compound & space group & functional & result \\
\hline
ordered LaAg$_{2}$In$_{0.5}$Ga$_{1.5}$ & P$\bar{4}$m2 & r²SCAN & quadrupole coupling size (In) 174 MHz; highest NQR line (In) 29.1 MHz \\
La2CuSbS5 & Ima2 & r²SCAN & quadrupole coupling size (Sb) 304 MHz; highest NQR line (Sb) 90.5 MHz \\
SrScPd2Al4 & Amm2 & r²SCAN & quadrupole coupling size (Sc) 19.4 MHz; highest NQR line (Sc) 3.82 MHz \\
Ti$_{3}$SbS$_{8}$ & R$\bar{3}$m & r²SCAN+rVV10 & quadrupole coupling size (Sb) 49.1 MHz; highest NQR line (Sb) 14.7 MHz \\
Cs$_{2}$NaNbF$_{6}$ & Fm$\bar{3}$m & r²SCAN & quadrupole coupling size (Na) 0.598 MHz; highest NQR line (Na) 0.299 MHz; field gradient Vzz (Nb) -12.0 ×10²¹ V/m²; field gradient's asymmetry (Nb) 0.00; quadrupole coupling size (Nb) 92.7 MHz; highest NQR line (Nb) 15.4 MHz \\
SrCa2ZnO4 & Cmcm & r²SCAN & quadrupole coupling size (Ca) 1.53 MHz; highest NQR line (Ca) 0.325 MHz; field gradient Vzz (Zn) 1.68 ×10²¹ V/m²; field gradient's asymmetry (Zn) 0.87; quadrupole coupling size (Zn) 4.95 MHz; highest NQR line (Zn) 1.34 MHz \\
CsScPuBr$_{6}$ & P312 & r²SCAN+U & quadrupole coupling size (Sc) 10.2 MHz; highest NQR line (Sc) 2.11 MHz; field gradient Vzz (Br) -10.6 ×10²¹ V/m²; field gradient's asymmetry (Br) 0.71; quadrupole coupling size (Br) 79.0 MHz; highest NQR line (Br) 42.7 MHz \\
Cr5B2As & I4/mcm & r²SCAN & quadrupole coupling size (As) 53.1 MHz; highest NQR line (As) 26.5 MHz \\
Cs$_{2}$TiBr$_{2}$F$_{4}$ & I4/mmm & r²SCAN+rVV10 & quadrupole coupling size (Ti) 61.1 MHz; highest NQR line (Ti) 13.1 MHz; field gradient Vzz (Br) 18.1 ×10²¹ V/m²; field gradient's asymmetry (Br) 0.00; quadrupole coupling size (Br) 135 MHz; highest NQR line (Br) 67.4 MHz \\
Na$_{2}$SrSn$_{4}$ & C2/c & r²SCAN & quadrupole coupling size (Sr) 7.91 MHz; highest NQR line (Sr) 1.28 MHz \\
barium bismuth tantalate & Cmc2$_{1}$ & r²SCAN & quadrupole coupling size (Bi) 550 MHz; highest NQR line (Bi) 90.8 MHz; field gradient Vzz (Ta) -7.94 ×10²¹ V/m²; field gradient's asymmetry (Ta) 0.74; quadrupole coupling size (Ta) 609 MHz; highest NQR line (Ta) 123 MHz \\
Ba$_{2}$Mg$_{2}$Zn & C2/c & r²SCAN & quadrupole coupling size (Mg) 3.56 MHz; highest NQR line (Mg) 0.948 MHz; field gradient Vzz (Zn) -1.76 ×10²¹ V/m²; field gradient's asymmetry (Zn) 0.23; quadrupole coupling size (Zn) 5.19 MHz; highest NQR line (Zn) 1.54 MHz \\
Co2NiCu & P4mm & r²SCAN & quadrupole coupling size (Cu) 0.238 MHz; highest NQR line (Cu) 0.119 MHz \\
Sr$_{2}$PdAu$_{3}$Zn$_{4}$ & P$\bar{4}$m2 & r²SCAN & quadrupole coupling size (Pd) 103 MHz; highest NQR line (Pd) 30.9 MHz \\
CuAl & Cmcm & r²SCAN & quadrupole coupling size (Al) 2.01 MHz; highest NQR line (Al) 0.550 MHz \\
LaMn$_{2}$Al$_{10}$ & Cmcm & r²SCAN & quadrupole coupling size (Mn) 8.03 MHz; highest NQR line (Mn) 2.16 MHz \\
KLiMnSe$_{2}$ & I$\bar{4}$m2 & r²SCAN & quadrupole coupling size (Li) 0.0062 MHz; highest NQR line (Li) 0.0031 MHz; field gradient Vzz (Mn) 1.49 ×10²¹ V/m²; field gradient's asymmetry (Mn) 0.00; quadrupole coupling size (Mn) 11.9 MHz; highest NQR line (Mn) 3.57 MHz \\
BaZnSbF$_{7}$ & P2$_{1}$/c & r²SCAN & quadrupole coupling size (Zn) 19.5 MHz; highest NQR line (Zn) 5.76 MHz; field gradient Vzz (Sb) -22.6 ×10²¹ V/m²; field gradient's asymmetry (Sb) 0.24; quadrupole coupling size (Sb) 296 MHz; highest NQR line (Sb) 87.9 MHz \\
BaPdPtGa & R3m & r²SCAN & quadrupole coupling size (Pd) 138 MHz; highest NQR line (Pd) 41.5 MHz; field gradient Vzz (Ga) 10.2 ×10²¹ V/m²; field gradient's asymmetry (Ga) 0.00; quadrupole coupling size (Ga) 42.0 MHz; highest NQR line (Ga) 21.0 MHz \\
chromium germanium carbide MAX phase & P6$_{3}$/mmc & r²SCAN & quadrupole coupling size (Ge) 91.2 MHz; highest NQR line (Ge) 15.2 MHz; field gradient Vzz (C) 0.22 ×10²¹ V/m²; field gradient's asymmetry (C) 0.00 \\
Na$_{2}$CuSbS$_{3}$ & P2$_{1}$/c & r²SCAN & quadrupole coupling size (Sb) 332 MHz; highest NQR line (Sb) 99.1 MHz \\
Cs2CuPuI6 & C2/m & r²SCAN+U & quadrupole coupling size (Cu) 35.2 MHz; highest NQR line (Cu) 18.0 MHz \\
(C$_{6}$H$_{10}$N$_{2}$)Cl$_{2}$ & P$\bar{1}$ & r²SCAN+rVV10 & quadrupole coupling size (Cl) 5.45 MHz; highest NQR line (Cl) 3.00 MHz \\
Ca2ScGaS5 & Cmc21 & r²SCAN & quadrupole coupling size (Ga) 21.3 MHz; highest NQR line (Ga) 11.8 MHz \\